DFT results

DFT-PBE run on CaMg2Sb2 (space group P-3m1), +2.4% uniaxial strain along [1-100] finished: calculated band gap = 0.64 eV
PBEsol+D3 run on BiCuS3 (space group #167), at a pressure of 6 GPa finished: calculated band gap = 0.00 eV
DFT-PBEsol run on BaTiSi3O9 (space group P-6c2), +1% biaxial strain in the (10-10) plane, other dimensions held finished: calculated band gap = 3.20 eV
DFT-r2SCAN run on Na2VO3 (space group Cmc21) finished: calculated band gap = 0.93 eV
DFT (LDA) run on SrSnPb2 (space group P4/mmm), at 1.5 GPa finished: calculated band gap = 0.00 eV
HSE06@PBE run on Li4NCl (space group #166), -3% (0001) biaxial strain finished: calculated band gap = 2.74 eV
DFT-PBEsol run on ordered Cd0.75Zn0.25Se (space group #156), -2.25% (0001) biaxial strain finished: calculated band gap = 0.48 eV
revPBE run on ZrHfPbBaO6 (space group #47), +2% strain applied along the [010] axis finished: calculated band gap = 3.41 eV
HSEsol run on WTe2, sheet, biaxially strained in plane by +3% finished: calculated band gap = 1.28 eV
GW (G₀W₀@PBE) run on GeSi5 (space group #44) finished: calculated band gap = 1.03 eV
rSCAN run on Sn5ZnO6 (space group Pm) finished: calculated band gap = 0.74 eV
DFT (LDA) run on WSTe (space group P-6m2) (remark: doubtful: the gap is so narrow that the bands may be crossed or inverted) finished: calculated band gap = 0.06 eV